Computed values

compound; space group; case; method; avg. NN distance rNN [Å]; shortest center-to-vertex distance in the Mo coordination polyhedron [Å]; longest Mo bond length in the first coordination shell [Å]
Mo7Ti; P2/m; +1.8% [100]/[010] shear strain; PBE; 2.717; 2.713; 2.756